{"compound": "Se replacing a dangling-bond N atom whose back-bonds go to two Si and one Ga, near an interface of Si3N4 on polar Al0.25Ga0.75N", "system": "1.4 Å into amorphous Si3N4 from interface 1 (metal-polar Al0.25Ga0.75N(0001)/Si3N4)", "method": "hybrid DFT (HSE06)", "remark": "one site in one model; one charge is only metastable; the glass itself may hold the carrier; the carrier is trapped on other atoms nearby; this method missed its lab check", "trap energy E_T − E_V for the +1/0 transition, with respect to the Al0.25Ga0.75N valence band [eV]": 0.67}
{"compound": "V_O near the SiO2/Al0.25Ga0.75N interface on the polar faces of Al0.25Ga0.75N", "system": "1.0 Å into amorphous SiO2 from interface 1 (metal-polar Al0.25Ga0.75N(0001)/SiO2)", "method": "HISS", "remark": "one site in one model; a metastable level in HSE06; includes a wider rearrangement of the stack; the same calculation in HSE06 missed its lab check", "trap energy E_T − E_V for the +2/+1 transition, with respect to the Al0.25Ga0.75N valence band [eV]": 3.12}